Measurements on TaIr3 (Pm-3m) find a density of 20.6 g/cm³ (approximate). Within PBE, TaIr3 (P63/mmc) (no spin) is found to have a volumetric mass density of 20.84 g/cc, an atomization energy per atom of 8.21 eV per atom and a density of states at the Fermi level of 0.37 per eV per atom.

Within r2SCAN+rVV10, PdSCl2 (P-1) is found to have a magnetic moment of 0.00 μB/atom.

Within r²SCAN, CaIrAs (P213) is found to have an atomic volume of 21.6 Å³/atom.

FeRu3Ir4 (Cmmm) was studied in PBE, where its ΔHf equals -0.03 eV per atom.

α-LiAlO2 (R-3m) was studied in PBEsol, Reuss's bound at 300 K, where its Reuss-averaged bulk modulus at 300 K (PBEsol) equals 132 GPa.

Within PBE, Ta3Nb4B5C3 (Imm2) is found to have a magnetic moment of 0.00 μB/atom.

Cs5Co2O7 (Cmce) was studied in HSE06, where its calculated bandgap energy equals 2.80 eV.

NaInSnS4 (P4122) was studied in r²SCAN, where its atomic volume equals 23.8 Å³/atom.

MnWCl7 (P42/mmc) was studied in r2SCAN+rVV10, where its maximum altermagnetic spin splitting equals 0.27 eV, its average altermagnetic (AM) splitting of opposite-spin bands equals 0.061 eV and its energy of the lowest non-altermagnetic order relative to the lowest altermagnetic order equals 3.4 meV per magnetic atom.

CsNaSe (P63/mmc) was studied in r2SCAN+rVV10, where its magnetic moment equals 0.00 μB/atom.

KCaBr3 (Pm-3m) was studied in G0W0@r2SCAN, before the exciton, where its calculated G0W0 band gap without excitonic effects equals 6.71 eV.

Within r²SCAN, TlSrBr3 (Pnma) is found to have a volumetric mass density of 5.16 g/cc, an energy relative to the most stable decomposition products of 3 meV/atom and an atomization energy per atom of 3.43 eV per atom.